{"compound": "Fe1 Mg5 Ni2 O8", "space_group": "P4/mmm", "method": "OFR2", "remark": "not the ground state", "DOS near EF (about ±0.4 eV) [states/eV per atom]": 0.198, "degree of spin polarisation around EF [%]": -78.91, "highest spin moment of any atom [μ_B]": 3.657}